Computed values

- amorphous Al2O3, reaction Al-O + CH3OH → Al-OCH3 + H-O of one molecule with one Al-O bond, at one 1.91 Å bond picked as typical, with the attacked Al bonded to 5 O, and the leaving O to 4 Al at angles of 91°, 92° and 156° to the bond: rev-vdW-DF2 on r²SCAN+rVV10 geometries (remark: barely checked against measurements; a learned potential made the glass; other bonds change too; probably about 0.2 eV too low, to judge by coupled cluster on molecules; the search is unsure in glasses with a metal; the attacked bond doesn't fully break) barrier height from the molecule's lowest-energy configuration adjacent to the bond 1.35 eV
- gas-phase dissociation AlEtCl⁺ → AlEt + Cl⁺: ωB97M-V//ωB97X-D3(BJ) (remark: not checked against measurements) ΔE_diss(0 K) 9.83 eV
- Si–Ge bond cleavage in SiH2(GeH3)-GeH3 (a cluster model of SiGe) by F⁻ in aqueous solution, 3 added explicit waters, c(etchant) = 1 mol/L, along the associative path: ωB97M-V/SMD//B3LYP-D4 (remark: this method missed its lab check) Eel(product complex) − Eel(separated reactants) -74.1 kJ mol⁻¹
- L21 Cu2TiAl: RPBE + Boltzmann transport with electron-phonon scattering (remark: the same calculation in r2SCAN missed its lab check) ρph(295 K) 16.9 μΩ cm, phonon-limited electron mean free path at 295 K, calculated as ρλ divided by the phonon-limited resistivity 7.01 nm
- β-Si3N4, point defect C(Si), charge 0, atom: N with 3 Si at 1.72 to 1.73 Å, 3.2 Å from the defect: HSE06 ΔSCF on r²SCAN geometries (remark: such values missed their lab check) N 1s BE shift referenced to the same crystallographic site in the pristine host -0.13 eV, N 1s core-level binding energy shift relative to the average over N sites in the perfect crystal -0.03 eV
- zinc blende Al0.67Sc0.33N with Ge on 12.5% of the cation sites and compensating vacancies on 4.17% of the cation sites, stress-free, one quasi-random Al24Sc16Ge6N48 cell: HSE06 on r²SCAN+rVV10 geometries (remark: not checked against measurements) total energy relative to the wurtzite structure 102.2 meV per formula unit
- gas-phase reaction Ru(CH3)Cp(CO)2 → RuCp(CO)2 + CH3: r²SCAN-D4//PBE0-D3(BJ) (remark: not checked against measurements) enthalpy change for the reaction at 298 K 216.2 kJ mol⁻¹
- gas-phase ion-pair formation e⁻ + InMe2(OAc) → InMe(OAc)⁺ + CH3⁻ + e⁻: PBE0-D3(BJ)//ωB97X-D3(BJ) (remark: not checked against measurements) 0 K thermochemical limit for the reaction 9.23 eV
- NbSi2(10-12) slab with one I atom substituted at the Nb site 0.7 Å below its Si-terminated surface, relaxed I position: off-site: r²SCAN+rVV10 on rescaled rev-vdW-DF2 geometries (remark: the same calculation in rev-vdW-DF2 missed its lab check on pure metals; a host atom moved far off its site) incorporation energy of I in place of Nb (I supplied by gaseous HI minus ½ H2, displaced atom going to crystalline Nb) 0.49 eV
- quartz (SiO2) (space group P3221), V(O)-As(Si) pair, in the q = -1 charge state: DFT (r2SCAN) q_Bader(O) for one atom 2.0 Å from the defect center -1.42 e, q_Bader(Si) for one atom 2.1 Å from the defect center 2.18 e, q_Bader(O) for one atom 2.1 Å from the defect center -1.42 e, q_Bader(O) for one atom 2.6 Å from the defect center -1.49 e, q_Bader(O) for one atom 2.9 Å from the defect center -1.62 e, q_Bader(O) for one atom 3.2 Å from the defect center -1.63 e
- surface dissociation step CH3C(CH)CH2* + * → CH2C(CH)CH2* + H* on Al/Rh-terminated RhAl(110): rev-vdW-DF2 (remark: this method missed its lab check) Ea from the adsorbed reactant 0.90 eV
- Si(111):H (1 H per topmost Si), ordered monolayer of the alkyne C20H38 (Si-H* + R-C≡CH → Si-CH=CHR*, R = octadecyl), packing density 3.13 molecules/nm², 2 per supercell: BEEF-vdW on rev-vdW-DF2 geometries (remark: not checked against measurements) per-molecule reaction energy ΔEr (from the uncoated surface and gaseous reactant, ΔEr < 0 favorable) -2.99 eV
- Cl/a-InGaZnO4 (bare surface), surface coverage 0.86 /nm²: r²SCAN+rVV10 (remark: the gap nearly closes, so it's sensitive to the cell and method; one small patch, and a learned potential made the glass) shortest bond from adsorbate Cl to surface Zn 2.30 Å
- loss of one H atom from adsorbed CH3OH to the Rh(111) surface, leaving CH3O* and H*, at a chlorine precoverage of 6.0 atoms per nm², 1.01 nm² surface supercell: rev-vdW-DF2 (remark: not checked against measurements) reaction energy with each species adsorbed separately 0.50 eV
- bare GaN(000-1)-2×2 surface with Ga adatoms, reaction C3H8(g) → CH(CH3)2* + H* (dissociative adsorption; CH(CH3)2 goes to the Ga adatom and H to the N rest atom) at an adatom and the nearest rest atom (bare Ga and bare N), surface cell area 1.05 nm²: rev-vdW-DF2//r²SCAN+rVV10 (remark: not checked against measurements) ΔE_ads before reaction (negative if bound) -0.37 eV, ΔE_rxn from the separated reactants to the product -2.37 eV
- the gas-phase dissociation Ti(NCO)(OMe)3⁺ → Ti(NCO)(OMe)2⁺ + OCH3: ωB97M-V//ωB97X-D3(BJ) (remark: not checked against measurements) ΔE_diss(0 K) 1.87 eV